{"compound": "amorphous InGaZnO_x (In/Ga/Zn molar ratio 1/1/2)", "system": "Zn atom (bonded to 4 O; 3.56 Å from the defect) at an O vacancy holding one H (charge -1; as H on metal; the missing O was bonded to 2 Ga and 1 Zn; nearest metals Ga at 1.6 Å, Zn at 2.0 Å, In at 3.0 Å, Zn at 3.2 Å and Zn at 3.4 Å)", "method": "r²SCAN", "remark": "not checked against measurements; a learned potential made the glass; it may ionize in a larger cell; metals trap two of the electrons, and in HSE06 such forms are almost never as stable as charge +1; includes a lasting rearrangement of the glass; without the cell's charged background, about 0.2 eV higher per unit of positive charge; with the core hole its sign may differ", "initial-state chemical shift of the Zn 1s binding energy from its mean in the defect-free film [eV]": -0.04, "Zn 1s binding energy shift in the initial-state approximation, relative to the same atom without the defect [eV]": 0.08}
{"compound": "a-InZnO (In:Zn = 1:3)", "system": "Zn atom (bonded to 4 O; 2.35 Å from the defect) at interstitial H (charge -1; as a hydroxyl; nearest metals Zn at 2.4 Å, In at 2.5 Å, Zn at 2.6 Å, In at 2.6 Å and Zn at 2.8 Å)", "method": "r²SCAN", "remark": "not checked against measurements; a learned potential made the glass; metals trap two of the electrons, and in HSE06 such forms are almost never as stable as charge +1; includes a lasting rearrangement of the glass; without the cell's charged background, about 0.2 eV higher per unit of positive charge; with the core hole its sign may differ", "initial-state chemical shift of the Zn 1s binding energy from its mean in the defect-free film [eV]": -0.27, "Zn 1s binding energy shift in the initial-state approximation, relative to the same atom without the defect [eV]": 0.16}
{"compound": "a-GaZnO (Ga:Zn = 1:5)", "system": "Zn atom (bonded to 4 O; 3.47 Å from the defect) (the lower in shift of 2 such) at an O vacancy (charge +2; the missing O was bonded to 4 Zn; nearest metals Zn at 2.1 Å, Zn at 2.3 Å, Zn at 2.3 Å, Zn at 2.4 Å and Zn at 2.9 Å)", "method": "r²SCAN", "remark": "not checked against measurements; a learned potential made the glass; without the cell's charged background, about 0.2 eV higher per unit of positive charge; with the core hole its sign may differ", "initial-state chemical shift of the Zn 1s binding energy from its mean in the defect-free film [eV]": -0.61, "Zn 1s binding energy shift in the initial-state approximation, relative to the same atom without the defect [eV]": -0.13}
{"compound": "amorphous InGaZnO_x (In/Ga/Zn molar ratio 2/1/1)", "system": "Zn atom (bonded to 5 O; to 4 O without the defect; 2.99 Å from the defect) at an O vacancy (charge +2; the missing O was bonded to 2 In and 1 Ga; nearest metals In at 2.2 Å, Ga at 2.7 Å, Zn at 2.7 Å, In at 2.7 Å and Zn at 3.0 Å)", "method": "r²SCAN", "remark": "not checked against measurements; a learned potential made the glass; without the cell's charged background, about 0.2 eV higher per unit of positive charge; with the core hole its sign may differ", "initial-state chemical shift of the Zn 1s binding energy from its mean in the defect-free film [eV]": -0.51, "Zn 1s binding energy shift in the initial-state approximation, relative to the same atom without the defect [eV]": -0.18}
{"compound": "reduced-density amorphous InGaZnO₄ (ρ = 4.75 g cm⁻³)", "system": "Zn atom (neighbours O at 1.87, 1.90 and 1.95 Å; nearest metal Ga at 3.21 Å), quenched structure 4, no defects", "method": "r²SCAN", "remark": "not checked against measurements; a learned potential made the glass", "initial-state chemical shift of the Zn 1s binding energy from its mean in the defect-free film [eV]": 0.42}
{"compound": "amorphous In-Ga-Zn oxide (In:Ga:Zn = 1:1:4)", "system": "Zn atom (bonded to 4 O; 3.99 Å from the defect) at interstitial H (charge -1; as H on metal; nearest metals Zn at 1.6 Å, Zn at 1.9 Å, Zn at 2.6 Å, Zn at 2.8 Å and Zn at 2.9 Å)", "method": "r²SCAN", "remark": "not checked against measurements; a learned potential made the glass; usually not the lowest form at this charge; includes a lasting rearrangement of the glass; without the cell's charged background, about 0.2 eV higher per unit of positive charge; with the core hole its sign may differ", "initial-state chemical shift of the Zn 1s binding energy from its mean in the defect-free film [eV]": -0.19, "Zn 1s binding energy shift in the initial-state approximation, relative to the same atom without the defect [eV]": -0.18}
{"compound": "amorphous In-Ga-Zn oxide (In:Ga:Zn = 4:1:1)", "system": "Zn atom (bonded to 4 O; 2.36 Å from the defect) at an O vacancy (charge 0; the missing O was bonded to 1 In, 1 Ga and 2 Zn; nearest metals Ga at 1.6 Å, In at 1.7 Å, Zn at 2.4 Å, Zn at 2.5 Å and Zn at 3.5 Å)", "method": "r²SCAN", "remark": "not checked against measurements; a learned potential made the glass; with the core hole its sign may differ", "initial-state chemical shift of the Zn 1s binding energy from its mean in the defect-free film [eV]": 0.49, "Zn 1s binding energy shift in the initial-state approximation, relative to the same atom without the defect [eV]": 0.07}
{"compound": "amorphous InGaZnO_x (In/Ga/Zn molar ratio 5/1/6)", "system": "Zn atom (bonded to 4 O; 2.59 Å from the defect) at interstitial H (charge +1; as a hydroxyl; nearest metals Zn at 2.5 Å, Zn at 2.6 Å, In at 2.6 Å, In at 2.6 Å and In at 2.8 Å)", "method": "r²SCAN", "remark": "not checked against measurements; a learned potential made the glass; without the cell's charged background, about 0.2 eV higher per unit of positive charge; with the core hole its sign may differ", "initial-state chemical shift of the Zn 1s binding energy from its mean in the defect-free film [eV]": 0.20, "Zn 1s binding energy shift in the initial-state approximation, relative to the same atom without the defect [eV]": 0.09}
{"compound": "a-GaZnO (Ga:Zn = 2:1)", "system": "Zn atom (bonded to 4 O; 3.95 Å from the defect) at interstitial H (charge -1; as H on metal; nearest metals Zn at 1.6 Å, Zn at 1.7 Å, Zn at 2.4 Å, Zn at 2.8 Å and Ga at 3.5 Å)", "method": "r²SCAN", "remark": "not checked against measurements; a learned potential made the glass; usually not the lowest form at this charge; includes a lasting rearrangement of the glass; without the cell's charged background, about 0.2 eV higher per unit of positive charge; with the core hole its sign may differ", "initial-state chemical shift of the Zn 1s binding energy from its mean in the defect-free film [eV]": -0.02, "Zn 1s binding energy shift in the initial-state approximation, relative to the same atom without the defect [eV]": 0.08}
{"compound": "a-GaZnO (Ga:Zn = 1:2)", "system": "Zn atom (bonded to 4 O; 2.52 Å from the defect) at an O vacancy holding one H (charge +1; as H on metal; the missing O was bonded to 4 Zn; nearest metals Zn at 1.8 Å, Zn at 2.0 Å, Zn at 2.5 Å, Zn at 3.0 Å and Ga at 3.0 Å)", "method": "r²SCAN", "remark": "not checked against measurements; a learned potential made the glass; without the cell's charged background, about 0.2 eV higher per unit of positive charge; with the core hole its sign may differ", "initial-state chemical shift of the Zn 1s binding energy from its mean in the defect-free film [eV]": 0.16, "Zn 1s binding energy shift in the initial-state approximation, relative to the same atom without the defect [eV]": 0.30}
{"compound": "amorphous InGaZnO_x (In/Ga/Zn molar ratio 1/2/1)", "system": "Zn atom (bonded to 4 O; 3.62 Å from the defect) at interstitial H (charge -1; as a hydroxyl; nearest metals Ga at 2.5 Å, Ga at 2.6 Å, Ga at 2.6 Å, In at 2.7 Å and Ga at 3.4 Å)", "method": "r²SCAN", "remark": "not checked against measurements; a learned potential made the glass; metals trap two of the electrons, and in HSE06 such forms are almost never as stable as charge +1; includes a lasting rearrangement of the glass; without the cell's charged background, about 0.2 eV higher per unit of positive charge; with the core hole its sign may differ", "initial-state chemical shift of the Zn 1s binding energy from its mean in the defect-free film [eV]": 0.50, "Zn 1s binding energy shift in the initial-state approximation, relative to the same atom without the defect [eV]": 0.25}
{"compound": "amorphous In-Zn oxide (In:Zn = 2:1)", "system": "Zn atom (neighbours O at 1.93, 1.95, 1.97 and 1.98 Å; nearest metal In at 3.13 Å), defect-free, quenched sample 2", "method": "r²SCAN", "remark": "not checked against measurements; a learned potential made the glass", "initial-state chemical shift of the Zn 1s binding energy from its mean in the defect-free film [eV]": -0.50}
{"compound": "amorphous InGaZnO_x (In/Ga/Zn molar ratio 1/3/2)", "system": "Zn atom (bonded to 5 O; to 4 O without the defect; 3.07 Å from the defect) at an O vacancy holding two H (charge 0; as two H on metals; the missing O was bonded to 1 Ga and 3 Zn; nearest metals Ga at 1.8 Å, Zn at 2.0 Å, Zn at 2.2 Å, Zn at 2.2 Å and Ga at 3.0 Å)", "method": "r²SCAN", "remark": "not checked against measurements; a learned potential made the glass; with the core hole its sign may differ", "initial-state chemical shift of the Zn 1s binding energy from its mean in the defect-free film [eV]": 0.55, "Zn 1s binding energy shift in the initial-state approximation, relative to the same atom without the defect [eV]": 0.01}
{"compound": "amorphous InGaZnO_x (In/Ga/Zn molar ratio 3/1/2)", "system": "Zn atom (bonded to 4 O; 2.45 Å from the defect) at interstitial H (charge -1; as a hydroxyl; nearest metals Zn at 2.3 Å, Zn at 2.5 Å, In at 2.8 Å, In at 2.8 Å and Zn at 2.9 Å)", "method": "r²SCAN", "remark": "not checked against measurements; a learned potential made the glass; it may ionize in a larger cell; metals trap two of the electrons, and in HSE06 such forms are almost never as stable as charge +1; without the cell's charged background, about 0.2 eV higher per unit of positive charge; with the core hole its sign may differ", "initial-state chemical shift of the Zn 1s binding energy from its mean in the defect-free film [eV]": 0.11, "Zn 1s binding energy shift in the initial-state approximation, relative to the same atom without the defect [eV]": -0.31}
{"compound": "amorphous InGaZnO_x (In/Ga/Zn molar ratio 5/1/3)", "system": "Zn atom (bonded to 4 O; 3.35 Å from the defect) at interstitial H (charge -1; as a hydroxyl; nearest metals Ga at 2.4 Å, In at 2.4 Å, In at 2.7 Å, Ga at 2.9 Å and In at 2.9 Å)", "method": "r²SCAN", "remark": "not checked against measurements; a learned potential made the glass; the structure isn't a minimum in HSE06; metals trap two of the electrons, and in HSE06 such forms are almost never as stable as charge +1; includes a lasting rearrangement of the glass; without the cell's charged background, about 0.2 eV higher per unit of positive charge; with the core hole its sign may differ", "initial-state chemical shift of the Zn 1s binding energy from its mean in the defect-free film [eV]": 0.26, "Zn 1s binding energy shift in the initial-state approximation, relative to the same atom without the defect [eV]": 0.17}
{"compound": "amorphous InGaZnO_x (In/Ga/Zn molar ratio 3/1/1)", "system": "Zn atom (bonded to 4 O; 2.29 Å from the defect) at interstitial H (charge -1; as H on metal; nearest metals Zn at 1.7 Å, In at 1.9 Å, Zn at 2.3 Å, In at 2.7 Å and In at 3.3 Å)", "method": "r²SCAN", "remark": "not checked against measurements; a learned potential made the glass; usually not the lowest form at this charge; includes a lasting rearrangement of the glass; without the cell's charged background, about 0.2 eV higher per unit of positive charge; with the core hole its sign may differ", "initial-state chemical shift of the Zn 1s binding energy from its mean in the defect-free film [eV]": 0.41, "Zn 1s binding energy shift in the initial-state approximation, relative to the same atom without the defect [eV]": 0.02}
{"compound": "amorphous InGaZnO_x (In/Ga/Zn molar ratio 1/3/6)", "system": "Zn atom (bonded to 4 O; 2.06 Å from the defect) at an O vacancy (charge +2; the missing O was bonded to 1 Ga and 3 Zn; nearest metals Zn at 2.1 Å, Ga at 2.3 Å, Zn at 2.5 Å, Zn at 2.6 Å and Zn at 3.1 Å)", "method": "r²SCAN", "remark": "not checked against measurements; a learned potential made the glass; includes a lasting rearrangement of the glass; without the cell's charged background, about 0.2 eV higher per unit of positive charge; with the core hole its sign may differ", "initial-state chemical shift of the Zn 1s binding energy from its mean in the defect-free film [eV]": 0.14, "Zn 1s binding energy shift in the initial-state approximation, relative to the same atom without the defect [eV]": -0.05}
{"compound": "amorphous InGaZnO_x (In/Ga/Zn molar ratio 4/2/3)", "system": "Zn atom (bonded to 5 O; 3.64 Å from the defect) at an O vacancy holding two H (charge +2; as one H on metal and a hydroxyl; the missing O was bonded to 4 In; nearest metals In at 2.1 Å, In at 2.3 Å, In at 2.6 Å, In at 2.6 Å and In at 3.3 Å)", "method": "r²SCAN", "remark": "not checked against measurements; a learned potential made the glass; without the cell's charged background, about 0.2 eV higher per unit of positive charge; with the core hole its sign may differ", "initial-state chemical shift of the Zn 1s binding energy from its mean in the defect-free film [eV]": -0.38, "Zn 1s binding energy shift in the initial-state approximation, relative to the same atom without the defect [eV]": -0.01}
{"compound": "amorphous In-Zn oxide (In:Zn = 1:5)", "system": "Zn atom (bonded to 4 O; 3.01 Å from the defect) at interstitial H (charge -1; as a hydroxyl; nearest metals Zn at 2.4 Å, Zn at 2.4 Å, Zn at 2.6 Å, Zn at 2.8 Å and Zn at 2.9 Å)", "method": "r²SCAN", "remark": "not checked against measurements; a learned potential made the glass; it may ionize in a larger cell; metals trap two of the electrons, and in HSE06 such forms are almost never as stable as charge +1; includes a lasting rearrangement of the glass; without the cell's charged background, about 0.2 eV higher per unit of positive charge; with the core hole its sign may differ", "initial-state chemical shift of the Zn 1s binding energy from its mean in the defect-free film [eV]": -0.18, "Zn 1s binding energy shift in the initial-state approximation, relative to the same atom without the defect [eV]": 0.02}
{"compound": "a-InZnO (In:Zn = 1:2)", "system": "Zn atom (bonded to 4 O; 2.57 Å from the defect) at interstitial H (charge +1; as a hydroxyl; nearest metals Zn at 2.5 Å, Zn at 2.6 Å, In at 2.6 Å, In at 2.6 Å and Zn at 2.8 Å)", "method": "r²SCAN", "remark": "not checked against measurements; a learned potential made the glass; without the cell's charged background, about 0.2 eV higher per unit of positive charge; with the core hole its sign may differ", "initial-state chemical shift of the Zn 1s binding energy from its mean in the defect-free film [eV]": 0.12, "Zn 1s binding energy shift in the initial-state approximation, relative to the same atom without the defect [eV]": 0.17}
{"compound": "a-InZnO (In:Zn = 1:1)", "system": "Zn atom (bonded to 5 O; 3.85 Å from the defect) at an O vacancy holding one H (charge +1; as H on metal; the missing O was bonded to 1 In and 3 Zn; nearest metals Zn at 1.9 Å, In at 1.9 Å, Zn at 2.1 Å, Zn at 2.6 Å and Zn at 3.3 Å)", "method": "r²SCAN", "remark": "not checked against measurements; a learned potential made the glass; without the cell's charged background, about 0.2 eV higher per unit of positive charge; with the core hole its sign may differ", "initial-state chemical shift of the Zn 1s binding energy from its mean in the defect-free film [eV]": -0.29, "Zn 1s binding energy shift in the initial-state approximation, relative to the same atom without the defect [eV]": 0.09}
{"compound": "amorphous In-Ga-Zn oxide (In:Ga:Zn = 2:1:2)", "system": "Zn atom (bonded to 4 O; to 3 O without the defect; 2.54 Å from the defect) at interstitial H (charge -1; as a hydroxyl; nearest metals Zn at 2.3 Å, In at 2.5 Å, Zn at 2.5 Å, In at 2.6 Å and Ga at 2.7 Å)", "method": "r²SCAN", "remark": "not checked against measurements; a learned potential made the glass; it may ionize in a larger cell; metals trap two of the electrons, and in HSE06 such forms are almost never as stable as charge +1; includes a lasting rearrangement of the glass; without the cell's charged background, about 0.2 eV higher per unit of positive charge; with the core hole its sign may differ", "initial-state chemical shift of the Zn 1s binding energy from its mean in the defect-free film [eV]": -0.52, "Zn 1s binding energy shift in the initial-state approximation, relative to the same atom without the defect [eV]": -0.78}